Task: estimate the DFT-PBEsol result for KNbO3 in its perovskite form ((001) film at +3% biaxial strain, space group Amm2, pseudocubic axes a ≤ b, single domain at 0 K and fixed strain) (remark: the same calculation in r2SCAN+rVV10 missed its lab check; the cell is polar, so this may be a frozen ferroelectric's response).
Answer: mean static permittivity 31.1, static permittivity normal to the film 59.3, static permittivity along a 17.0, static permittivity along b 17.0 and static permittivity along c 59.3

Q: What does RPBE give for a Si dangling bond (backed by two O and one Si) near the interface of SiO2 on Si0.75Ge0.25(110) strained to Si (1.4 Å into the amorphous SiO2 from interface 1, total charge 0, reaction: Si• + NH3 → Si-NH2 + H) (remark: one path at one site in one model; the released atom ends up bonded, not free; an end point may not be fully relaxed; more than one step, with one saddle converged; not checked against measurements)?
A: The forward barrier is 0.18 eV.

Task: estimate the r²SCAN+rVV10 result for one Ar atom in Al3O3N in the amorphous state (at one cell's bottleneck, in a ring of 6 Al, 1 N and 5 O atoms, centred 1.33 Å from the nearest atom of the undisturbed glass, closest contact Ar to O 2.58 Å) (remark: a learned potential made the glass; bonds of the glass change; a lower path may be missing).
Answer: length of the hop over the barrier 1.3 Å, largest net move of an atom of the glass in the hop over the barrier 1.3 Å, barrier of that single hop from its shallower side (at coarser settings) 0.48 eV and barrier of that single hop from its deeper side (at coarser settings) 0.48 eV

Task: estimate the rev-vdW-DF2 result for atomic Cl adsorbed on Si-terminated C54-TiSi2(111) precovered with 8.8 Br per nm² (1.36 nm² cell) (remark: this method missed its lab check on clean surfaces; the surface itself rearranges; an adsorbed state may be short-lived; the layer has a lower arrangement that the search missed; the search may have missed a lower arrangement of the layer; may include a further rebuilding of the surface; the layer is metastable).
Answer: adsorption energy (negative if bound) -2.96 eV and change in adsorption energy from the clean surface (positive if weaker) 0.34 eV

Q: What does rev-vdW-DF2 give for the Hf_Ni defect 0.7 Å beneath the Si-terminated (111) surface of NiSi2 (remark: this method missed its lab check on pure metals)?
A: The substitution energy (Hf taken from solid Hf, Ni returned to ferromagnetic solid Ni) is 1.28 eV.

Task: estimate the transition-state theory on r²SCAN+rVV10 result for the reaction MoF6 → MoF5* + F* on amorphous TiO2 surface bearing 4.1 OH groups per nm² (1.46 nm² cell, gas at 10 Pa) (remark: this method missed its lab check on sticking probabilities; a lower path may exist; one patch of a glass that a learned potential made).
Answer: log10 of the prefactor of the reaction from the adsorbed state in s⁻¹ (250 °C) 14.1 and log10 of the rate constant of the reaction from the adsorbed state in s⁻¹ (250 °C) 9.0

Task: estimate the DFT (LDA) result for wurtzite AlN with Zn on 12.5% of the cation sites and Sn on 12.5% of the cation sites (stress-free, one quasi-random Al36Zn6Sn6N48 cell).
Answer: longitudinal sound speed along c at open circuit 9.13 km/s

Task: estimate the r²SCAN+rVV10 + transition-state theory with a kT/h prefactor result for V_O near the a-Al2O3/a-InGaZn4O7 interface (6.7 Å into the amorphous InGaZn4O7 from interface 2, total charge 0, reaction: the O vacancy + H2 → 2 H on its cations) (remark: one path at one site in one model; the products have a lower arrangement; not checked against measurements).
Answer: log10 of the zero-point-corrected reverse rate per second (at 125 °C) 3.1 and log10 of the zero-point-corrected reverse rate per second (at 400 °C) 7.3

Q: What does DFT-r2SCAN give for an O atom (bonded to 1 In and 2 Ga; to 1 In, 2 Ga and 1 Zn without the defect; 2.88 Å from the defect) at an O vacancy (charge +2; the missing O was bonded to 1 In, 2 Ga and 1 Zn; nearest metals Ga at 2.4 Å, Zn at 2.5 Å, In at 2.5 Å, Ga at 2.8 Å and Ga at 3.6 Å) in amorphous multicomponent oxide with In, Ga and Zn cations in a mole ratio of 1:2:1 (remark: such values missed their lab check; a learned potential made the glass)?
A: The quadrupole coupling C_Q of ¹⁷O is 4.49 MHz and the field-gradient asymmetry η is 0.89.

Q: What does PBE0-D3(BJ)/SMD//B3LYP-D4 give for Si–O bond cleavage in Si(OH)2F-OSi(OH)3 (a cluster model of SiO2) by OH⁻ in aqueous solution (2 further explicit waters, etchant at 1 mol/L, associative path) (remark: this method missed its lab check)?
A: The Gibbs energy of the reactant complex relative to the separated reactants (25 °C) is -50.0 kJ/mol, the Gibbs energy of the first transition state relative to the separated reactants (Si-O forms and H transfer, 25 °C) is -11.1 kJ/mol, the Gibbs energy of the intermediate relative to the separated reactants (adduct, 25 °C) is -47.4 kJ/mol, the Gibbs energy of the second transition state relative to the separated reactants (Si-O breaks, 25 °C) is -9.1 kJ/mol and the Gibbs energy of the product complex relative to the separated reactants (25 °C) is -37.5 kJ/mol.

Task: estimate the harmonic transition-state theory on optB88-vdW//rev-vdW-DF2 result for the reaction AlH(N(CH3)3)* → Al(N(CH3)3)* + H* on Ir(111) (remark: the same calculation in rev-vdW-DF2 missed its lab check on barriers).
Answer: log10 of the backward rate constant in s⁻¹ (300 °C, per site at unit coverages) 11.9

Q: What does DFT-r2SCAN give for an In atom (bonded to 6 O; 4.00 Å from the defect) at an O vacancy holding one H (charge -1; as H on metal; the missing O was bonded to 2 In and 1 Ga; nearest metals In at 2.0 Å, In at 2.0 Å, In at 3.4 Å, In at 3.4 Å and In at 3.5 Å) in amorphous In-Ga-O with In:Ga = 3:1 (remark: such values missed their lab check, which had only other elements; a learned potential made the glass; metals trap two of the electrons, and in HSE06 such forms are almost never as stable as charge +1)?
A: The quadrupole coupling C_Q of ¹¹⁵In is 200 MHz and the field-gradient asymmetry η is 0.57.

Task: estimate the DFT-r2SCAN result for tetragonal (P42/nmc) ZrO2:Mn with Mn at a cation-site fraction of 6.25% and compensating V_O at an O-site fraction of 3.12% (stress-free, one quasi-random Zr30Mn2O62 cell) (remark: not checked against measurements).
Answer: mean optical permittivity 5.03

Task: estimate the rev-vdW-DF2//r²SCAN+rVV10 result for the reaction [C4H12NSi]* + Ru(tmm)(CO)3 → [C4H12NSi]Ru(tmm)(CO)2* + CO (Ru(tmm)(CO)3 = tricarbonyl(trimethylenemethane)ruthenium) at a full inhibitor layer of bis(dimethylamino)dimethylsilane (bound by SiMe2(NMe2)2 + H* → SiC4H12N* + C2H7N; 1.9 per nm²) on disordered RuO2 layer on Ru(0001), with 3.8 OH per nm² (a model of ruthenium's native oxide) (1.57 nm² cell) (remark: not checked against measurements; its electronic state is in doubt; one patch of a glass that a learned potential made).
Answer: reaction energy (from the separated reactants to the adsorbed products) 0.88 eV and reaction energy (from the separated reactants to the separated products) 0.90 eV

Q: What does transition-state theory on HSE06-D3(BJ)//r²SCAN+rVV10 give for the reaction [C4H10O2Si]H* + Ru(EtCp)2 → [C4H10O2Si]Ru(EtCp)* + EtCpH (Ru(EtCp)2 = bis(ethylcyclopentadienyl)ruthenium) at a full inhibitor layer of butyltrihydroxysilane (bound by Si(nBu)(OH)3 + H* → SiC4H11O2* + H2O; 2.8 per nm²) on amorphous SiO2 surface bearing 4.1 OH groups per nm² (1.45 nm² cell, gas at 10 Pa) (remark: not checked against measurements; one patch of a glass that a learned potential made; the slab has a lower form; with estimated vibrations)?
A: The Arrhenius activation energy of the reaction from the adsorbed state (250 °C) is 2.16 eV, the log10 of the rate constant of the reaction from the adsorbed state in s⁻¹ (250 °C) is -9.8, the log10 of the reverse rate constant in s⁻¹ (250 °C) is 5.4, the Arrhenius activation energy of desorption of the gaseous product (250 °C) is 1.28 eV, the log10 of the rate constant of desorption of the gaseous product in s⁻¹ (250 °C) is 5.4 and the log10 of the reaction probability per collision (250 °C) is -21.0.

Q: What does B3LYP-D4/C-PCM with 12 explicit outer waters give for [Fe(C3H4N2)(H2O)5]²⁺(aq) (octahedral, quintet, ligand bound by 1 ring N, protonated at ring N; ligand, in any protonation state: imidazole)?
A: The mean bond length from Fe to the ligand's ring N is 2.124 Å, the mean bond length from Fe to water is 2.186 Å, the number of hydrogen bonds donated to the outer waters is 10 and the number of hydrogen bonds accepted from the outer waters is 1.

Task: estimate the DD-RSH-CAM result for Pb on Ge's site in rutile GeO2 (P42/mnm) (remark: a charge may not be stable; a further charge may be stable).
Answer: highest stable charge 2 e and lowest stable charge 0.00 e

Q: What does scalar-relativistic PBE0 give for an isolated pair of neutral Nb and Bi atoms (lowest electronic state found, head-on collision, by centre-of-mass energy) (remark: not checked against measurements)?
A: The distance of closest approach (at 300 eV) is 1.000 Å, the distance of closest approach (at 1000 eV) is 0.747 Å and the distance of closest approach (at 3000 eV) is 0.544 Å.

Task: estimate the r²SCAN+rVV10 result for Ir adatom on free-standing 1H-phase MoS2 monolayer with three missing S columns about a single ring (at its deepest site).
Answer: distance from the sheet's mid-plane 0.68 Å, Bader charge of Ir -0.75 e, Hirshfeld moment of Ir 0.08 μB, net spin moment 1 μB and shortest Ir-Mo distance 2.34 Å

Task: estimate the r²SCAN+rVV10 result for a freestanding (001)-oriented Hf0.5Zr0.5O2 thin film 8 cation layers thick, cut from the ferroelectric orthorhombic Pca2_1 phase (polar axis c, Hf and Zr in alternate planes, with 2 H2O taken up on each face and 1 × (H⁺ taken off on the positive face and H⁺ added on the negative face) per 26 Å² cell) (remark: not checked against measurements).
Answer: effective coordination number in cation layer 1 (counted from the polarization's positive face) 6.7, effective coordination number in cation layer 2 (counted from the polarization's positive face) 6.8, effective coordination number in cation layer 3 (counted from the polarization's positive face) 6.8, effective coordination number in cation layer 4 (counted from the polarization's positive face) 6.8, effective coordination number in cation layer 5 (counted from the polarization's positive face) 6.8 and effective coordination number in cation layer 6 (counted from the polarization's positive face) 6.8

Q: What does transition-state theory on r²SCAN+rVV10 give for a full inhibitor layer of pyridine (bound by pyridine → pyridine*) on bare Ru(0001) (1.57 nm² cell, 2.5 molecules per nm²) (remark: this method missed its lab check on layers' densities and losses)?
A: The log10 of the rate constant of molecular desorption in s⁻¹ (150 °C) is -7.2, the log10 of the rate constant of molecular desorption in s⁻¹ (250 °C) is -2.4, the log10 of the rate constant of molecular desorption in s⁻¹ (350 °C) is 0.8 and the log10 of the rate constant of molecular desorption in s⁻¹ (450 °C) is 3.1.

Q: What does r²SCAN+rVV10 give for W(NtBu)2(NMe2)2 adsorbed on Si(100)-(2×1), with one OH and one H on each dimer, and every OH on the same side of the row (coverage 0.42 per nm², intact)?
A: The shortest hydrogen bond (O-H···N, from the surface's H to the acceptor) is 1.93 Å, the largest change in W-N bond length on adsorption is 0.031 Å and the largest change in C-N bond length on adsorption is 0.012 Å.

Task: estimate the scalar-relativistic r²SCAN result for an isolated pair of neutral Br and Tl atoms (lowest electronic state found, spin-unrestricted).
Answer: expectation value of S² (1.4 Å apart) 0.00, expectation value of S² (1.5 Å apart) 0.00, expectation value of S² (1.6 Å apart) 0.00, expectation value of S² (1.8 Å apart) 0.00, expectation value of S² (2 Å apart) 0.00 and expectation value of S² (2.2 Å apart) 0.00

Q: What does CCSD(T)//ωB97X-D3(BJ) give for gaseous SiH(NCO) (name: hydrido(isocyanato)silicon) (remark: not checked against measurements)?
A: The vertical ionization energy is 9.21 eV, the adiabatic ionization energy is 8.85 eV, the vertical electron affinity is 1.01 eV, the adiabatic electron affinity is 1.22 eV and the anion vertical detachment energy is 1.36 eV.

Task: estimate the DFT-r2SCAN result for Au substituting for Ga in β-Ga2O3 (charge 0, on the Ga site with 6 O at 1.94 to 2.07 Å) (remark: such values missed their lab check, which had only other elements).
Answer: initial-state Ga 2p binding-energy shift from the perfect crystal (one atom 3.1 Å from the defect's centre, the 3rd highest in value of 3 sorts there) -0.17 eV, initial-state Ga 2p binding-energy shift from the perfect crystal (one atom 3.1 Å from the defect's centre, the 2nd highest in value of 3 sorts there) -0.10 eV, initial-state Ga 2p binding-energy shift from the perfect crystal (one atom 3.1 Å from the defect's centre, the highest in value of 3 sorts there) 0.23 eV, initial-state Ga 2p binding-energy shift from the perfect crystal (one atom 3.2 Å from the defect's centre) -0.01 eV, initial-state Ga 2p binding-energy shift from the perfect crystal (one atom 3.3 Å from the defect's centre, the lower in value of 2 sorts there) 0.14 eV and initial-state Ga 2p binding-energy shift from the perfect crystal (one atom 3.3 Å from the defect's centre, the higher in value of 2 sorts there) 0.20 eV

Task: estimate the optB88-vdW//rev-vdW-DF2 result for scission of AlH(CH3)2I* into Al(CH3)2I* and H* on γ-TiAl(110) terminated by Al (remark: the same calculation in rev-vdW-DF2 missed its lab check; an adsorbate has partly split; a reactant or product has no intact minimum).
Answer: activation barrier from the adsorbed reactant 0.01 eV

Q: What does HISS give for a doubly H-occupied O vacancy in amorphous gallium zinc oxide (Ga/Zn = 1/2) (remark: a learned potential made the glass; not checked against measurements)?
A: The standard deviation over sites of the lowest single-hop barrier (charge 0, H moves among the metals) is 0.45 eV, the standard deviation over sites of the lowest single-hop barrier (charge 0, from two H on metals to one H on metal and a hydroxyl) is 0.30 eV and the standard deviation over sites of the lowest single-hop barrier (charge 0, from two H on metals to H2) is 0.49 eV.

Q: What does ωB97M-V//ωB97X-D3(BJ) give for the gas-phase ion-pair formation e⁻ + Ta(NtBu)Br → Ta(NtBu)⁺ + Br⁻ + e⁻ (remark: not checked against measurements; a ground state's spin is unsure; spin-contaminated)?
A: The thermochemical threshold energy at 0 K is 7.45 eV.

Task: estimate the DFT-HSE06 result for N substituting for O in monoclinic ZrO2 (charge 0, spin 1/2, on the O site with 3 Zr at a mean 2.09 Å, about C1 symmetry, nucleus: Zr with 6 O at 2.05 to 2.27 Å and 1 N at 2.12 Å, 2.12 Å from the atom with the most spin) (remark: this charge is never the stable one; the isotropic part is numerically unsure by about 3 MHz; the isotropic part lacks core polarization).
Answer: principal ⁹¹Zr hyperfine value (smallest in size) 11.6 MHz, principal ⁹¹Zr hyperfine value (middle in size) 13.8 MHz and principal ⁹¹Zr hyperfine value (largest in size) 14.9 MHz

Task: estimate the HSE06 + Boltzmann transport with a constant mean free path result for LaPdP (P63/mmc, No. 194) (r2SCAN structure) (remark: the same calculation in r2SCAN missed its lab check; the mean Hall coefficient's sign depends on the scattering that is assumed; so anisotropic that a polycrystal's value can lie far from the mean).
Answer: ordinary weak-field Hall coefficient at 295 K (negative if electron-like) (field along a) -16.7 ×10⁻¹⁰ m³/C, ordinary weak-field Hall coefficient at 295 K (negative if electron-like) (field along c) -6.71 ×10⁻¹⁰ m³/C and ordinary weak-field Hall coefficient at 295 K (negative if electron-like) (averaged over directions) -13.4 ×10⁻¹⁰ m³/C

Q: What does CCSD(T)//PBE0-D3(BJ) give for the gas-phase reaction Si(OiPr)4 + H2S → Si(OiPr)3(SH) + iPrOH (remark: not checked against measurements)?
A: The reaction enthalpy at 298 K is 64.2 kJ/mol.

Task: estimate the rev-vdW-DF2//r²SCAN+rVV10 result for a neutral P atom on Si's site in H-passivated 4H-SiC(11-20) (1.07 nm² cell) (remark: r2SCAN+rVV10 missed its lab check).
Answer: segregation energy from the fifth atomic layer to the top atomic layer (negative if favourable) -0.05 eV, segregation energy from the fifth atomic layer to the second atomic layer (negative if favourable) 0.01 eV, segregation energy from the fifth atomic layer to the third atomic layer (negative if favourable) 0.02 eV, segregation energy from the fifth atomic layer to the fourth atomic layer (negative if favourable) -0.01 eV and segregation energy from the fifth atomic layer to the top atomic layer, with that site's H gone to the gas as ½ H2 (negative if favourable) -1.56 eV